At the r2SCAN meta-GGA level, an In atom (bonded to 5 O at 2.00 to 2.35 Å) in InGaZnO4 quenched into the amorphous state at 270 K ps⁻¹ (defect-free, quenched sample 3) (remark: such values missed their lab check, which had only other elements; a learned potential made the glass; the sign means little, as η is near 1) shows a quadrupole coupling constant C_Q of ¹¹⁵In of 292 MHz and a quadrupolar asymmetry parameter ηQ of 0.98.